DFT results

With rev-vdW-DF2, we obtain for the elementary step *AlI → *Al + *I on Mo(111) (remark: this method puts whole depositions too far uphill) a ΔrE for separately adsorbed species of -0.70 eV.
Calculations on the reaction between adsorbed Ti(CH₃CH(CH₃)O)(NH₂) and adsorbed atomic hydrogen giving adsorbed Ti(NH₂) and CH₃CH(CH₃)OH on the (100) surface of TiN terminated by nitrogen and titanium with RPBE//rev-vdW-DF2 (remark: this method puts whole depositions too far uphill) yield a ΔrE for separately adsorbed species of 1.87 eV.
With optB88-vdW//rev-vdW-DF2, we obtain for the reaction CH3C(O)CHCCHCH* + O* → CH3C(O)CHCCHC* + OH* on Ir(111) (remark: not checked against measurements) a ΔrE for separately adsorbed species of 0.35 eV.
With HSE06-D3(BJ)//r2SCAN+rVV10, we obtain for the reaction C2H3O2* + H2O → AcOH + OH* at a full inhibitor layer of acetic acid (bound by AcOH + OH* → C2H3O2* + H2O; 3.4 per nm²) on amorphous SiO2 with 4.1 OH per nm² (1.45 nm² cell) (remark: r2SCAN+rVV10 missed its lab check on layers' densities and losses; one patch of a glass that a learned potential made; the slab has a lower form) an energy change of reaction from isolated reactants to adsorbed products of -0.50 eV, a reaction energy to the fully separated products, referenced to the separated reactants of 0.15 eV and a byproduct desorption energy, E_des of 0.65 eV.